compound  functional  remark  result
P-doped W Σ3(112) GB (substitution at the open site)  r²SCAN  -  energy of segregation per defect -1.04 eV; grain-boundary energy γGB -0.52 J/m²; grain boundary excess volume 1.02 Å; RA 1.651 fΩ m²
Pt atom migrating along the Si(II)–O–Si(IV) linkage (across 30, 163° Si–O–Si angle) in model D of the interface between Si(110) and SiO2 strained by +0.5%  PET-MAD (a learned potential)  -  E_f (relative to the atom in c-Si) 2.91 eV; energy barrier for the hop 0.51 eV
C-doped Mo Σ5(210) GB (tight-site substitution)  r²SCAN  -  energy of segregation per defect -2.48 eV; grain boundary excess volume 0.494 Å
P for Si in the film (site 1, with 3 Ti and 3 Si as neighbours) at a contact of amorphous Ti0.50(Si,Ge)0.50 on Si0.5Ge0.5, sample 14  r²SCAN  -  change in volume relative to the undoped structure -1.75 Å3; remaining energy difference once the dopant is removed 0.00085 eV; magnitude of the residual volume change after removing the dopant 0.032 Å3
copper defect of charge +1 moving along an O-Si⁴⁺-O linkage in amorphous SiO2 (structure B, around site 70, Si-O-Si bridging angles 132° and 141°)  HSE06 (VASP, on relaxed structures, arrangements: 3, mesh: 1, relaxer: hse06, test path: True)  -  energy barrier for the hop 0.0100 eV
a-Ti0.50(Si,Ge)0.50/Si0.5Ge0.5 contact sample 14 with interstitial As in the film (site 1, neighbors: 1 Ti, 3 Ge, 4 Si)  r²SCAN  -  change in volume relative to the undoped structure 16.2 Å3; remaining energy difference once the dopant is removed 0.00 eV; magnitude of the residual volume change after removing the dopant 0.076 Å3
hop of sulfur along the 135° Si(II)–O–Si(III) linkage (site 11) in Si(110)/SiO2 interface model C  HSE06  -  energy barrier for the hop 0.85 eV
P-on-Si defect in atomic layer 3 (site 4, next to 4 Si atoms) of the Si/amorphous Ti0.50Si0.50 junction, wide sample 5  HSE06+SOC  -  segregation energy with respect to a bulk site -0.57 eV; electron Schottky barrier shift ΔφBn -0.362 eV
Mo Σ17(530) GB with interstitial O at site 1  LDA (SIESTA, on a learned potential's structure, single-ζ)  -  RA 0.868 fΩ m²
P_Ge at the a-Ni0.50(Si,Ge)0.50/Si0.5Ge0.5 contact (plane 3, site 2, 3 Ge + 1 Si neighbours, sample 3)  r²SCAN  -  change in volume relative to the undoped structure -2.57 Å3; remaining energy difference once the dopant is removed 0.00074 eV; magnitude of the residual volume change after removing the dopant 0.26 Å3
Si²⁺–O–Si⁴⁺ diffusion path of Sb across bridge #5 (130° angle at O) at the Si(111)–SiO2 interface (model A) with -1.2% applied strain  HSE06 (VASP, on relaxed structures, arrangements: 3, mesh: 1, relaxer: hse06)  -  energy barrier for the hop 0.55 eV
B-for-Si substitution at plane 2, site 1 (4-fold coordinated by Si) in a-Ti0.50Si0.50-on-Si contact sample 14  r2SCAN (VASP, unrelaxed, k points: 2)  -  segregation energy with respect to a bulk site -0.74 eV; electron Schottky barrier shift ΔφBn 0.180 eV
Σ11(113) Ir GB co-doped with H at the small-volume substitutional site and Si at interstitial position 1  PET-MAD (a learned potential)  -  energy of segregation per defect -0.4 eV; grain-boundary energy γGB -0.59 J/m²; grain boundary excess volume 1.19 Å
Σ5(100) twist grain boundary in Cu with C at interstitial site 1  r2SCAN (CP2K, on a learned potential's structure, mesh ang: 28, transmission mesh ang: 130)  -  RA 0.491 fΩ m²
chemisorbed O on 1 ML Rh/Ir(111)  BEEF-vdW (VASP, free layers: 2, k points: 12, layers: 4, spin orbit: False)  -  adsorption energy of oxygen at a coverage of 1/4 ML -1.82 eV
Σ13(134) GB in Mo with O_i (site 3) + C_Mo (roomy site) + vacancy (tight site)  r2SCAN (VASP, on a learned potential's structure, cutoff ev: 450, mesh ang: 32, semicore: True)  -  energy of segregation per defect -1.17 eV; grain-boundary energy γGB 1.70 J/m²
a Σ13(320) grain boundary in Cu with C in hole 2 and S for its roomy atom  r²SCAN  -  grain boundary excess volume 1.13 Å; RA 0.955 fΩ m²
Σ3(112) GB in W with interstitial C at site 1 in a 2× supercell  HSE06 (our DFT code, on a learned potential's structure, mesh ang: 24)  -  energy of segregation per defect -1.85 eV
oxygen adlayer formed by exposing Co(0001) to 300 langmuirs of O2 at 200 K  kinetic Monte Carlo on r2SCAN (VASP)  -  O_ads coverage 0.37 ML
As hopping along O-Si⁴⁺-O in amorphous SiO2, model D (around 128: Si-O-Si 150° and 133°)  r2SCAN (CP2K, relaxed, arrangements: 3)  -  final-state energy relative to the initial state of the hop -1.68 eV
oxygen on a monolayer of Pd on Pt(111), after 1 L of O2 at 700 K  kinetic Monte Carlo on the mean of r2SCAN and BEEF-vdW  a saddle wasn't confirmed  O_ads coverage 0.00 ML
Na hopping along O-Si⁴⁺-O in amorphous SiO2, model B (around 40: Si-O-Si 129° and 131°)  HSE06  -  energy barrier for the hop 1.71 eV
Si hop at the Si(110)/SiO2 interface (model A, ε = -0.1%, path 1 across N_(Si³⁺)–O–Si⁴⁺, θ(Si–O–Si) = 125°)  HSE06 (VASP, on relaxed structures, arrangements: 3, test path: True)  -  energy barrier for the hop 4.12 eV
a (10-13) grain boundary in Ru with C for its roomy atom  r2SCAN (VASP, on a learned potential's structure, cutoff ev: 450, mesh ang: 32, semicore: True)  -  energy of segregation per defect 1.14 eV; grain-boundary energy γGB 1.63 J/m²
As for Si in the film (site 13, with 6 Ti and 2 Si as neighbours) at a contact of amorphous Ti0.50Si0.50 on Si, sample 6  r2SCAN (VASP, relaxed)  -  segregation energy with respect to a bulk site -0.72 eV; electron Schottky barrier shift ΔφBn 0.013 eV; change in volume relative to the undoped structure 1.34 Å3
oxygen adsorbed on a single atomic layer of ruthenium on silver (111) subjected to -3% strain  HSE06 (our DFT code, free layers: 3, k points: 12, layers: 6)  -  adsorption energy of oxygen at a coverage of 1/4 ML -3.86 eV; work function shift at 1/4 ML coverage -0.31 eV
O-covered Rh(111) under a strain of +1.5%  BEEF-vdW (VASP, free layers: 2, k points: 12, layers: 4)  -  adsorption energy of oxygen at a coverage of 1/4 ML -1.81 eV
Ru (10-14) GB (form 2) + tight-site vacancy  PET-MAD (a learned potential, grain ang: 16, relaxed ang: 11)  -  energy of segregation per defect -1.68 eV; grain-boundary energy γGB 1.899 J/m²; grain boundary excess volume 0.284 Å
Σ9(114) boundary in copper with oxygen segregated to interstitial site 1  r2SCAN (our DFT code, on a learned potential's structure, mesh ang: 45)  -  energy of segregation per defect -0.79 eV; grain-boundary energy γGB 0.26 J/m²
oxygen adsorbed on a single atomic layer of rhodium on ruthenium (0001) subjected to +3% strain  the mean of r2SCAN and BEEF-vdW  -  adsorption energy of oxygen at a coverage of 1/4 ML -1.90 eV; adsorption energy of oxygen on increasing the coverage from 1/4 to 1/2 ML -1.39 eV; differential O adsorption energy from 1/2 to 1 ML -0.92 eV; work function shift at 1/4 ML coverage 0.47 eV; perpendicular stretch frequency ν⊥ of O adatoms at 1/4 ML 420 cm-1; ΔE_swap of the top two layers with O adsorbed -0.029 eV/atom
Ga for Si in plane 1 (site 1, with 1 Ge and 3 Si as neighbours) at a contact of amorphous Ti0.33(Si,Ge)0.67 on Si0.5Ge0.5, sample 3  r2SCAN (VASP, relaxed, k points: 4)  -  segregation energy with respect to a bulk site -0.23 eV; electron Schottky barrier shift ΔφBn 0.352 eV; change in volume relative to the undoped structure 0.921 Å3
Si-site Sn at the junction of amorphous Ti0.50(Si,Ge)0.50 with Si0.5Ge0.5 (sample no. 13, layer 4, site no. 1, local environment: 2 Ge, 2 Si)  r²SCAN  -  change in volume relative to the undoped structure 6.64 Å3; remaining energy difference once the dopant is removed 0.00075 eV; magnitude of the residual volume change after removing the dopant 0.12 Å3